Computed values

Crystal & Symmetry & Theory & Remark & Result \\
\hline
Na2YAgBr6 & R3 & DFT (r2SCAN) & doubtful & hole effective mass (harmonic mean over directions) 3.597 m_e \\
monoclinic HfSnGe2O8 & Cm, No. 8 & rev-vdW-DF2 & doubtful & hole effective mass (harmonic mean over directions) 6.407 m_e \\
monoclinic Mg2Ge2P3Sb & C2, No. 5 & MS1 & - & hole effective mass (harmonic mean over directions) 0.278 m_e \\
monoclinic Rb2NaInI2Cl2 & P2/m, No. 10 & HSEsol & doubtful & hole effective mass (harmonic mean over directions) 1.469 m_e \\
monoclinic KAgAcScSe4 & P2/m, No. 10 & optB86b-vdW & doubtful & hole effective mass (harmonic mean over directions) 0.408 m_e \\
orthorhombic RbNa2H3 & Immm, No. 71 & DFT-PBEsol & - & hole effective mass (harmonic mean over directions) 1.717 m_e; polycrystalline shear modulus in the Voigt-Reuss-Hill approximation 12.68 GPa; aggregate Young's modulus Y (VRH) 30.68 GPa; Poisson's ratio (Hill) 0.209; longitudinal wave velocity of the polycrystalline aggregate 4.084 km/s \\
rhombohedral RbYSTe & R3m, No. 160 & vdW-DF-cx & - & hole effective mass (harmonic mean over directions) 0.398 m_e \\
tetragonal NaMgAsO4 & I-4, No. 82 & DFT-PBEsol & doubtful & hole effective mass (harmonic mean over directions) 7.685 m_e \\
hexagonal LiIBr2 & P6_3/mmc, No. 194 & SCAN & - & hole effective mass (harmonic mean over directions) 1.113 m_e \\
tetragonal HfSnS4 & I-4, No. 82 & DFT-PBEsol & - & hole effective mass (harmonic mean over directions) 1.011 m_e; polycrystalline shear modulus in the Voigt-Reuss-Hill approximation 6.45 GPa; aggregate Young's modulus Y (VRH) 16.16 GPa; elastic constant C11 17.01 GPa; elastic constant C12 2.55 GPa \\
CsLiZnSe2 & I-4m2 & r2SCAN+D3(BJ) & - & hole effective mass (harmonic mean over directions) 0.624 m_e \\
rhombohedral ScIn3GaN5 & R3m, No. 160 & MS2 & - & hole effective mass (harmonic mean over directions) 0.520 m_e \\
triclinic MgGaAlSe3Te & P1, No. 1 & PBEsol+D3 & doubtful & hole effective mass (harmonic mean over directions) 0.388 m_e \\
Y2In3Ga3N8 & P3m1 & DFT (r2SCAN) & - & hole effective mass (harmonic mean over directions) 0.468 m_e \\
Te2As2S & R-3m & BEEF-vdW & - & hole effective mass (harmonic mean over directions) 0.387 m_e; polycrystalline shear modulus in the Voigt-Reuss-Hill approximation 17.83 GPa; aggregate Young's modulus Y (VRH) 43.56 GPa; elastic constant C11 90.45 GPa; elastic constant C12 18.06 GPa \\
rhombohedral Sn3NO4F3 & R3, No. 146 & WC & - & hole effective mass (harmonic mean over directions) 4.393 m_e \\